Calculated properties

RbTlAu2I4 (I222) was studied in rev-vdW-DF2, where its E_f equals -0.77 eV/atom.